Simulation summary

rhombohedral AuBa2Ir in R3m by r²SCAN -> mean density of states in a window of roughly ±0.4 eV centred on EF 0.701 states/eV per atom
tetragonal Ag4LaMg5 in P4/mmm, (110)-oriented surface, 9.3 Å thick layer by r²SCAN -> mean density of states in a window of roughly ±0.2 eV centred on EF 0.485 states/eV per atom
orthorhombic Al2AuGaLa in Imm2, (100)-oriented surface, 6.5 Å thick layer by HSE03 (remark: doubtful: it includes the strain energy of another functional's geometry) -> surface energy per unit area 1.21 J/m^2
Hf3Cu4Si2 in P-62m, neutral Cu vacancy (9-fold site), 27-atom cell, from the pure elements by HSE (remark: doubtful: it includes the strain energy of another functional's geometry) -> E_f 0.91 eV
tetragonal Ir3Si in I4/mcm, (101)-oriented surface, 8.7 Å thick layer by HSE -> mean density of states in a window of roughly ±0.2 eV centred on EF 0.423 states/eV per atom
SrMg2O3 in Immm by HSE -> calculated direct band gap 4.994 eV
rhombohedral CaIPSr in R3m, neutral vacant Sr site, calculated in a cell of 28 atoms by HSE -> calculated maximum gap around the Fermi energy 1.530 eV, calculated HOMO-LUMO gap 0.693 eV, total magnetization of the cell 2 μ_B, maximum local spin moment 0.233 μ_B
orthorhombic BeP2Sr2 in Cmc2_1, (100)-oriented surface, 5.9 Å thick layer by r²SCAN -> ionization potential 3.87 eV
orthorhombic O3Sr2Zn in Immm, neutral vacant O site (next to 2 Zn), 30 atoms per supercell, pure elements as reference by HSE -> E_f 4.41 eV
rhombohedral Fe3Ni4Pt in R-3m, neutral Pt-on-Fe antisite, calculated in a cell of 32 atoms by HISS (remark: doubtful) -> total magnetization of the cell 49.84 μ_B
cubic Co4FeZr in F-43m by r²SCAN -> a 6.738 Å
hexagonal Ag2LaSn in P6_3/mmc, (10-10)-oriented surface, 12.4 Å thick layer by optB88-vdW -> mean density of states in a window of roughly ±0.2 eV centred on EF 0.612 states/eV per atom